DFT results

With MACE-MPA-0 (machine-learned potential), we obtain for the neutral Al_Ru defect in tetragonal RuNiAl₂ (P4/mmm, tetragonal) (pure-element reservoirs, 32-atom supercell) a formation energy of 1.56 eV.
Calculations on the neutral Cᵢ defect in triclinic TiMo₆ (P-1, triclinic) (in the titanium-rich limit, using a cell of 28 atoms) with r2SCAN+D3(BJ)-ATM (remark: doubtful: it includes the strain energy of another functional's geometry) yield a formation energy of 0.62 eV.
Calculations on Ga substituting for Zn (next to 4 S) in Zn5S3Se2 (I-4m2) (1 in 25) with r²SCAN yield a substitution energy of 1.81 eV.
Calculations on a sheet of Pb2Sn2S3O with HSE06@PBE yield a calculated band gap of 2.47 eV.
With r²SCAN, we obtain for the Sb_Si defect (site 1 of 4) in monoclinic TiPt₂PdSi₄ (Pm, monoclinic) (12.5% Sb substitution) a lattice constant a of 5.629 Å, a lattice constant b of 3.594 Å, a lattice constant c of 6.284 Å, a mean distance from the doped site to its 8 nearest neighbours of 2.745 Å and a change in volume per atom of 4.430 %.
With r²SCAN, we obtain for the neutral V_B defect in monoclinic NaMgBO₃ (C2/c, monoclinic) (pure-element reservoirs, 36-atom supercell) a formation energy of 10.56 eV.
Calculations on O substituting for F (1-fold site) in SnF4 (I4/mmm) (under +0.8% of biaxial strain in the (001) plane, 25% O) with HSE06+D3(BJ) (remark: doubtful: differences from other cells or methods may come from unequal k-meshes, smearings or other settings) yield a largest spin moment on one atom of 0.831 μB.
With GGA-PBEsol, we obtain for a sheet of HfZrN2Cl2 (R3m) (1 layer) a calculated band gap of 2.04 eV.
Experiment gives HfTiO4 (orthorhombic, Pbcn) an optical gap of 3.42 eV (film, as deposited, indirect allowed transition, XPS Hf:Ti 0.48:0.52, optical absorption). Calculations on the (100) surface of HfTiO4 (C2/m) (10.0 Å film) with rev-vdW-DF2 yield a calculated band gap of 2.00 eV.
Experiment gives Ni (P63/mmc) a = 2.5, c = 4.09 Å (α, hcp). Experiment gives Ni (α) a density of 8.9 g/cm³ (293 K). Calculations on hexagonal close-packed nickel with GGA-PBE yield a lattice constant a of 2.483 Å, a lattice constant c of 4.087 Å, a density of 8.931 g/cm³, a mean distance to the nearest neighbour of 2.483 Å and a shortest distance between two atoms of 2.483 Å.
With DFT-LDA, we obtain for hexagonal Y₄As₂S₃ (P-6m2, hexagonal) an elastic constant C44 of 30.79 GPa, a highest zone-centre vibration of the computed cell of 375.8 cm⁻¹, a Poisson's ratio (Hill average) of 0.304, a longitudinal speed of sound in a polycrystal of 5.042 km/s, a transverse speed of sound in a polycrystal of 2.676 km/s and an elastic Debye temperature of 308.6 K.
Calculations on a (100)-oriented orthorhombic YAlSi surface (Cmcm, orthorhombic) (6.0 Å thick layer) with GGA-PBEsol yield a work function of 3.49 eV.